{"compound": "YV2Ir2", "space_group": "#139", "method": "r2SCAN", "EFG Vzz (Y) [×10²¹ V/m²]": 2.64, "(Vxx − Vyy)/Vzz at the Y site": 0.00, "EFG Vzz (V) [×10²¹ V/m²]": 1.41, "(Vxx − Vyy)/Vzz at the V site": 0.00, "size of the V NMR quadrupolar coupling CQ [MHz]": 1.78, "highest nuclear quadrupole resonance frequency of vanadium [MHz]": 0.381}
{"compound": "Zr2Ti2N3", "space_group": "#12", "method": "r2SCAN", "EFG Vzz (Zr) [×10²¹ V/m²]": -1.29, "(Vxx − Vyy)/Vzz at the Zr site": 0.21, "size of the Zr NMR quadrupolar coupling CQ [MHz]": 5.47, "highest nuclear quadrupole resonance frequency of zirconium [MHz]": 1.63, "EFG Vzz (Ti) [×10²¹ V/m²]": -3.61, "(Vxx − Vyy)/Vzz at the Ti site": 0.46}
{"compound": "LiCaGaP2", "space_group": "#12", "method": "r2SCAN", "EFG Vzz (Li) [×10²¹ V/m²]": -0.065, "(Vxx − Vyy)/Vzz at the Li site": 0.12, "size of the Li NMR quadrupolar coupling CQ [MHz]": 0.063, "highest nuclear quadrupole resonance frequency of lithium [MHz]": 0.031, "EFG Vzz (Ca) [×10²¹ V/m²]": 3.06, "(Vxx − Vyy)/Vzz at the Ca site": 0.24}
{"compound": "CsSeF6", "space_group": "R-3m", "method": "r2SCAN", "EFG Vzz (Cs) [×10²¹ V/m²]": 1.38, "(Vxx − Vyy)/Vzz at the Cs site": 0.00, "size of the Cs NMR quadrupolar coupling CQ [MHz]": 0.114, "highest nuclear quadrupole resonance frequency of cesium [MHz]": 0.024, "EFG Vzz (Se) [×10²¹ V/m²]": -0.22, "(Vxx − Vyy)/Vzz at the Se site": 0.00}
{"compound": "Ti6MoZn5", "space_group": "#65", "method": "r2SCAN", "EFG Vzz (Mo) [×10²¹ V/m²]": -1.28, "(Vxx − Vyy)/Vzz at the Mo site": 0.60, "size of the Mo NMR quadrupolar coupling CQ [MHz]": 0.680, "highest nuclear quadrupole resonance frequency of molybdenum [MHz]": 0.192}
{"compound": "CaRh2GaP", "space_group": "I4mm", "method": "r2SCAN", "EFG Vzz (Ca) [×10²¹ V/m²]": -2.19, "(Vxx − Vyy)/Vzz at the Ca site": 0.00, "size of the Ca NMR quadrupolar coupling CQ [MHz]": 2.16, "highest nuclear quadrupole resonance frequency of calcium [MHz]": 0.464, "EFG Vzz (Rh) [×10²¹ V/m²]": -0.74, "(Vxx − Vyy)/Vzz at the Rh site": 0.54}
{"compound": "Hf6NiBi2", "space_group": "#189", "method": "r2SCAN", "EFG Vzz (Ni) [×10²¹ V/m²]": 4.09, "(Vxx − Vyy)/Vzz at the Ni site": 0.00, "size of the Ni NMR quadrupolar coupling CQ [MHz]": 16.0, "highest nuclear quadrupole resonance frequency of nickel [MHz]": 8.02, "EFG Vzz (Bi) [×10²¹ V/m²]": -1.86, "(Vxx − Vyy)/Vzz at the Bi site": 0.00}
{"compound": "MnPa6Cl15", "space_group": "#42", "method": "r²SCAN+U+rVV10", "EFG Vzz (Mn) [×10²¹ V/m²]": 21.1, "(Vxx − Vyy)/Vzz at the Mn site": 0.00, "size of the Mn NMR quadrupolar coupling CQ [MHz]": 168, "highest nuclear quadrupole resonance frequency of manganese [MHz]": 50.5}